DFT results

With DFT-LDA, we obtain for Mg2AgAlSe4 (I-42m) (under biaxial strain of +2.4% in the (001) plane) a volume of 24.5 Å³/atom.
Calculations on W4Rh (R-3m) with DFT (PBEsol) yield a volume of 15.4 Å³/atom.